First-principles data

With r2SCAN with HSE06 band edges, we obtain for N$_\text{i}$ in ferroelectric orthorhombic hafnium oxide (remark: further charges may be stable) a (3+/2+) thermodynamic transition level above the valence band edge of 1.18 eV, a (3+/2+) thermodynamic transition level below the conduction band edge of 4.90 eV, a (2+/+) thermodynamic transition level above the valence band edge of 1.28 eV, a (2+/+) thermodynamic transition level below the conduction band edge of 4.80 eV, a (+/0) thermodynamic transition level above the valence band edge of 2.00 eV and a (+/0) thermodynamic transition level below the conduction band edge of 4.08 eV.